DFT results

When TiSnPt<sub>2</sub>Se<sub>8</sub> (space group C2/m, #12) is calculated with r²SCAN, the DOS near E<sub>F</sub> (about ±0.4 eV) is 0.223 states/eV per atom.
When the point defect Ti<sub>Ru</sub> in YRuSi (space group P4/nmm, #129) (1-in-8 replacement) is calculated with DFT-LDA (remark: doubtful: it includes the strain energy of another functional's geometry), the energy of substitution is 1.02 eV.
When the point defect Te<sub>Se</sub> (site 1 of 4) in 4Ha-NbSe<sub>2</sub> (dopant: Te, 12.5%) is calculated with DFT-LDA, the DOS near E<sub>F</sub> (about ±0.4 eV) is 0.773 states/eV per atom.
We ran SCAN on a (110)-oriented surface of Ba<sub>2</sub>PN<sub>3</sub> (space group Cmcm, #63) (t<sub>film</sub> = 16.4 Å) (remark: doubtful: it includes the strain energy of another functional's geometry) and found that its E<sub>surf</sub> is 0.85 J/m².
When a (001)-oriented surface of RbNaMgO<sub>2</sub> (space group C2/c, #15) (t<sub>film</sub> = 6.9 Å) is calculated with GGA-PBEsol, the E<sub>surf</sub> is 0.75 J/m².
When a (100)-oriented surface of Zr<sub>2</sub>Co<sub>2</sub>Al (space group P4/mbm, #127) (t<sub>film</sub> = 10.3 Å) is calculated with HSE (remark: doubtful: it includes the strain energy of another functional's geometry), the E<sub>surf</sub> is 2.05 J/m².
We ran r2SCAN+D3(BJ) on the neutral point defect Se<sub>Te</sub> in ordered SnSe<sub>1.5</sub>Te<sub>0.5</sub> (space group Pm, #6) (supercell of 24 atoms) and found that its theoretical maximum gap around the Fermi energy is 0.401 eV and its theoretical energy separation between the highest filled and lowest empty states is 0.401 eV.
We ran HSE on a (110)-oriented surface of rock-salt SnSe (t<sub>film</sub> = 14.7 Å) and found that its theoretical band gap E<sub>g</sub> is 0.00 eV. Measurements on bulk SnSe (α, Pnma) find a band gap of 0.86 eV.
We ran optB88-vdW on ordered MgS<sub>0.6</sub>Te<sub>0.2</sub>Se<sub>0.2</sub> (space group Imm2, #44) and found that its theoretical band gap E<sub>g</sub> is 0.73 eV.
We ran PET-MAD-S 1.6 (machine-learned potential) on a neutral N interstitial in Hf4NbN4 (space group I4/m) (36-atom cell, from the pure elements) and found that its E<sub>form</sub> is -3.07 eV.
When the neutral point defect V<sub>O</sub> (site 1 of 2) in ordered Cs<sub>0.5</sub>Rb<sub>0.5</sub>LaO<sub>2</sub> (space group P-6m2, #187) (supercell of 32 atoms) is calculated with r2SCAN+D4, the net spin magnetic moment per cell is 0.000 μB and the maximum local spin moment is 0.000 μB.
When the (100) surface of Pd4AgSn (space group C2/m) (8.4 Å film) is calculated with PET-OMAD-S (machine-learned potential), the E<sub>surf</sub> is 1.59 J/m².
We ran r2SCAN-L on the neutral point defect V<sub>Al</sub> (site 1 of 2) in InAlO<sub>3</sub> (space group R3, #146) (40-atom supercell, referenced to the pure elements) (remark: doubtful: it includes the strain energy of another functional's geometry) and found that its E<sub>form</sub> is 12.18 eV.
When a (001)-oriented surface of Au<sub>6</sub>Ag<sub>5</sub>Cu (space group Immm, #71) (t<sub>film</sub> = 12.1 Å) is calculated with HSE12s (remark: doubtful: it includes the strain energy of another functional's geometry), the E<sub>surf</sub> is 0.87 J/m².
When a (010)-oriented surface of HfTi<sub>2</sub>GeO<sub>8</sub> (space group Immm, #71) (t<sub>film</sub> = 9.7 Å) is calculated with LDA+U, the electron affinity χ is 5.66 eV.
When a (110) film of CrMnIrSi (about 8 Å thick, with Ti for the outermost Cr) is calculated with PBEsol+DMFT, the largest long-lived d-shell local moment in the paramagnetic state is 3.013 μB and the largest equal-time local magnetic moment of any d shell is 3.301 μB.
When a (010)-oriented surface of ordered LiBr<sub>0.5</sub>I<sub>0.5</sub> (space group Cm, #8) (t<sub>film</sub> = 10.8 Å) is calculated with HSE, the theoretical E<sub>g</sub> (direct) is 5.496 eV.
When the neutral point defect F<sub>i</sub> in NiRhF<sub>6</sub> (space group P312, #149) (supercell of 24 atoms) is calculated with LDA+U, the net spin magnetic moment per cell is 8 μB and the maximum local spin moment is 1.752 μB.
We ran GGA-PBEsol on CaSiSeO6 (space group P312) and found that its cell volume per atom is 11.1 Å³/atom.
When Y<sub>2</sub>Rh<sub>2</sub>Zn (space group Immm, #71) is calculated with r²SCAN, the DOS near E<sub>F</sub> (about ±0.2 eV) is 0.489 states/eV per atom.
When LaZnIn (space group C2/m, #12) is calculated with r²SCAN, the theoretical band gap E<sub>g</sub> is 0.00 eV.
We ran HSE06+D3(BJ) on the point defect Ce<sub>Ti</sub> in 1T-TiS<sub>2</sub> (1-in-9 replacement) and found that its energy of substitution is -0.22 eV.
We ran GGA-PBEsol on Ba<sub>2</sub>N<sub>2</sub>Cl (space group C2/c, #15) and found that its DOS near E<sub>F</sub> (about ±0.4 eV) is 0.389 states/eV per atom.
When the point defect Cd<sub>Sb</sub> (4-fold site) in ordered SrPd<sub>2</sub>P<sub>0.5</sub>Sb<sub>1.5</sub> (space group P-4m2, #115) (1-in-12 replacement) is calculated with r²SCAN, the energy of substitution is 0.61 eV.